Simulation summary

With r²SCAN on HSE06 geometries, we obtain for a nitrogen vacancy complexed with a substitutional oxygen impurity at the nitrogen site (VN–ON) in hexagonal GaN (charge +1, spin 1/2, about Cs symmetry, nucleus: Ga with 3 N at 1.94 to 1.97 Å, 3.12 Å from the atom with the most spin, mean of 2 alike) (remark: the isotropic part lacks core polarization; in a test radical the isotropic part was over 25% off the all-electron value) a ⁶⁹Ga isotropic hyperfine coupling of 667 MHz and a b(⁶⁹Ga) (axial hf term, A∥ = a + 2b) of 32.5 MHz.